r2SCAN on r2SCAN+rVV10 geometries gives a surface Al atom (bonded to F and 3 N; 1.7 Å below the adsorbate-free surface's top heavy atom) beside reacted AlMe2Cl (split into C2H6Al (on Al and F) and Cl (on Al)) on AlN(0001) with 75% F coverage relative to the top-layer Al sites (θ = 1.00 nm⁻²) (remark: the slab has an unscreened polarization field; other products may be lower) a Bader effective charge of aluminum in the ground state of 2.43 e and an atoms-in-molecules (AIM) charge on Al with the core vacancy present and its charge counted of 2.78 e.
r2SCAN gives C on Al's site next to C on O's site in α-Al2O3 (R-3c) (charge -3) a Bader charge of one Al atom 2.8 Å from the defect center of 2.50 e, an average Bader charge of 2 O atoms 2.9 Å from the defect center of -1.67 e, a Bader charge of one Al atom 3.0 Å from the defect center of 2.51 e, a Bader charge of one O atom 3.2 Å from the defect center of -1.64 e, a Bader charge of one Al atom 3.3 Å from the defect center of 2.51 e and a Bader charge of one O atom 3.4 Å from the defect center of -1.67 e.